Calculated properties

r²SCAN predicts that an O atom (bonded to 1 In, 1 Ga and 1 Zn; to 1 In, 1 Ga and 2 Zn without the defect; 2.41 Å from the defect) at an O vacancy holding one H (charge -1; as H on metal; the missing O was bonded to 1 In, 1 Ga and 2 Zn; nearest metals Ga at 1.7 Å, Zn at 1.9 Å, In at 2.4 Å, Zn at 2.5 Å and Ga at 3.5 Å) in non-crystalline InGaZnO₄ formed by cooling at 3 kelvin per picosecond (remark: not checked against measurements; a learned potential made the glass; it may ionize in a larger cell; metals trap two of the electrons, and in HSE06 such forms are almost never as stable as charge +1; without the cell's charged background, about 0.2 eV higher per unit of positive charge; with the core hole its sign may differ) has an initial-state O 1s core-level binding energy shift relative to the O average in the defect-free film of -0.78 eV and an O 1s binding energy shift in the initial-state approximation, relative to the same atom without the defect of 0.13 eV.